harmonic transition-state theory on r²SCAN+rVV10//rev-vdW-DF2 predicts that the reaction CHNC(CH3)NC* + O* → CNC(CH3)NC* + OH* on Ru(10-15) (remark: the same calculation in rev-vdW-DF2 missed its lab check on barriers) has a common logarithm of the rate constant of the forward reaction in s⁻¹ per site, at 200 °C and unit coverages of -2.8, a common logarithm of the rate constant of the forward reaction in s⁻¹ per site, at 300 °C and unit coverages of 0.2, a common logarithm of the rate constant of the forward reaction in s⁻¹ per site, at 400 °C and unit coverages of 2.3 and a log10 of the backward rate constant in site⁻¹ s⁻¹ at 300 °C and unit coverages of -1.6.
harmonic transition-state theory on r²SCAN+rVV10//rev-vdW-DF2 gives the reaction MoCp2* → Mo(Cp)* + (Cp)* on Mo(321) (remark: the same calculation in rev-vdW-DF2 missed its lab check on barriers; the barrier may be too low, as DFT didn't follow the whole path) a log10 of the forward rate coefficient in s⁻¹ at 200 °C of 10.4, a log10 of the forward rate coefficient in s⁻¹ at 300 °C of 10.8, a log10 of the forward rate coefficient in s⁻¹ at 400 °C of 11.2 and a log10 of the backward rate constant in site⁻¹ s⁻¹ at 300 °C and unit coverages of 6.5.